QSGW predicts that trigonal Mo₂TeO₈ (space group P3̄m1, trigonal) has a minimum vertical gap E_g,dir in qsGW of 4.77 eV.

QSGW predicts that chalcopyrite magnesium silicon phosphide has a minimum vertical gap E_g,dir in qsGW of 2.62 eV. In experiments on it, the band gap is 2.03 eV (chalcopyrite, 298 K, pseudodirect, E perpendicular to c, photoconductivity).